DFT results

LAK gives rock-salt LaO (space group Fm3̄m) ((001) biaxial strain, ε = -1.5%) a theoretical band gap E_g of 0.0 eV. Experiment gives unstrained LaO (NaCl type, Fm-3m) a band gap of 0 eV (metallic, no gap).
SevenNet-0 (machine-learned potential) predicts that CuVTa₂ (space group P4₂/mmc) has a VRH shear modulus G of 40.72 GPa, an aggregate Young's modulus Y (VRH) of 113.9 GPa, an elastic stiffness c11 of 303.8 GPa, an elastic stiffness c12 of 112.0 GPa, an elastic stiffness c13 of 133.6 GPa and an elastic stiffness c33 of 321.2 GPa.
hybrid DFT (HSE06) gives Ba2Ag5YSe5S (space group Cm) a theoretical smallest direct gap of 2.048 eV and an orientationally averaged effective hole mass (harmonic average) of 0.555 mₑ.
DFT (r2SCAN) gives MgRbSbI₆ (space group P312) (at p = 2 GPa) an a-axis lattice constant of 7.589 angstrom, a length of lattice vector c of 7.292 angstrom, a mass per unit volume of 4.534 g/cm^3, a mean nearest-neighbor separation of 2.961 angstrom, a d_min(Rb–first shell) of 3.436 angstrom and a longest center-to-vertex distance in the Rb coordination polyhedron of 3.436 angstrom.
DFT (PBEsol) gives GaTaSeCl₄ (space group C2) an E_f of -1.0 eV/atom.
AM05 predicts that Au2AsPSe8 (space group C2) (remark: doubtful: the gap is so narrow that the bands may be inverted) has an orientationally averaged effective hole mass (harmonic average) of 0.554 mₑ.
hybrid DFT (HSE06) gives CuPdRhZr (space group Pmmm) a N(E) within ~0.2 eV of E_F of 0.168 states/eV per atom and a mean Fermi velocity ⟨v_F⟩ of 4.801 10⁵ m/s.
hybrid DFT (HSE06) gives NiCuSb₂ (space group P3̄m1) a N(E) within ~0.2 eV of E_F of 0.303 states/eV per atom and a mean Fermi velocity ⟨v_F⟩ of 8.665 10⁵ m/s.
MACE-MPA-0+D3(BJ) (machine-learned potential) gives BaCaS2 (space group P63/mmc) a lowest Γ-point phonon frequency excluding acoustic modes (imaginary reported as negative) of 58.98 cm^-1.
TM gives Ge₂Si₂C (space group R3m) ((0001) biaxial strain, ε = -1.2%) a N(E) within ~0.2 eV of E_F of 0.140 states/eV per atom.
DFT (PBEsol) gives Sc₄MgC₂S (space group P6̄m2) an E_f of -0.9 eV/atom.
SevenNet-0 (machine-learned potential) predicts that MgCdZn3Te5 (space group R3m) has a bulk modulus of 40 GPa.
rVV10 predicts that MnGe2I6 (space group C2/m) (remark: doubtful) has an orientationally averaged effective hole mass (harmonic average) of 1.861 mₑ.
DFT (r2SCAN) gives NiCuCoAl (space group Pmmm) a net magnetization of 0.3 μ_B/atom.
DFT (r2SCAN) predicts that CuPtRuTa (space group Pmmm) has a theoretical band gap E_g of 0.0 eV.
MACE-MPA-0 (machine-learned potential) gives Lu₃As₂S (space group P3̄m1) a bulk modulus of 86 GPa.
rVV10 gives Sn₃Ge₈Pb (space group P3m1) ((112̄0)-plane biaxial strain: -2.25%, cell clamped out of plane) a theoretical band gap E_g of 0.0 eV.
DFT (PBEsol) gives ordered BaAuAgSn₁.₅Ge₀.₅ (space group C2) an E_f of -0.5 eV/atom.
DFT (r2SCAN) predicts that ordered Mg₀.₂Cd₀.₈S₀.₄Se₀.₆ (space group Imm2) has an a-axis lattice constant of 4.238 angstrom, a lattice constant b of 4.247 angstrom, a length of lattice vector c of 29.84 angstrom, a mass per unit volume of 4.793 g/cm^3 and a mean nearest-neighbor separation of 2.569 angstrom.
optB88-vdW gives Ga₅N₂P₂As (space group R3m) (remark: doubtful: it includes the strain energy of another functional's geometry) an E_f of -0.2 eV/atom.
AM05 predicts that Pd₂NbTi (space group P4/mmm) has a N(E) within ~0.2 eV of E_F of 0.999 states/eV per atom and a mean Fermi velocity ⟨v_F⟩ of 4.166 10⁵ m/s.
hybrid DFT (HSE06) gives ZrYAs₂ (space group R3̄m) (using the YZrP₂ cell parameters) a N(E) within ~0.2 eV of E_F of 0.335 states/eV per atom and a mean Fermi velocity ⟨v_F⟩ of 7.244 10⁵ m/s.
hybrid DFT (HSE06) gives Au₅W (space group Cmmm) (remark: without LO-TO splitting) a highest phonon wavenumber at q = 0 (without LO–TO splitting) of 148 cm^-1.
hybrid DFT (HSE06) predicts that SnNiCa (space group P4/nmm) (using the CaNiGe cell parameters) (remark: without LO-TO splitting) has a highest phonon wavenumber at q = 0 (without LO–TO splitting) of 245 cm^-1.